{"compound": "ZnInGaO4", "space_group": "R3m", "system": "La on Ga's site, ordered model, neutral", "method": "DFT-PBEsol", "remark": "its small supercell probably lowers the symmetry", "on-site spring constant k_min of lanthanum in the most compliant direction [eV/Å²]": 17.1, "middle eigenvalue of the on-site force-constant matrix of La [eV/Å²]": 18.2, "on-site force constant of La along the stiffest direction [eV/Å²]": 18.2}
{"compound": "monoclinic HfO2", "system": "substitutional La impurity at the Hf site, net charge -1 e", "method": "hybrid DFT (HSE06)", "on-site spring constant k_min of lanthanum in the most compliant direction [eV/Å²]": 17.6, "middle eigenvalue of the on-site force-constant matrix of La [eV/Å²]": 22.3, "on-site force constant of La along the stiffest direction [eV/Å²]": 25.4}